HSE gives In3GaV4O16 [#5] a lattice constant a of 9.301 Å, a lattice constant b of 11.23 Å, a lattice constant c of 6.641 Å, a density of 5.690 g/cm³, a mean distance to the nearest neighbour of 1.813 Å and a β of the conventional cell of 132.7 °. MS2 predicts that Pd2AgCu2In [#187] (on the lattice of Ni2AgCu2In) has a density of states within about 0.2 eV of the Fermi level of 0.337 states/eV per atom. MACE-MPA-0 (machine-learned potential) gives Cu3BiTe4 [#215] a formation energy of -0.09 eV/atom. LAK gives Zr2Ir3CuSi4 [P-4m2] (remark: doubtful: it includes the strain energy of another functional's geometry) a formation energy of -0.83 eV/atom.